Calculations on AgCN (R3m) (-1% biaxial strain in the (11-20) plane) with HSE06+D3 yield a theoretical band gap of 4.61 eV. With PBEsol, we obtain for ordered Ga0.875Al0.125As0.25Sb0.75 (Pm) a volume of 27.2 Å³ per atom.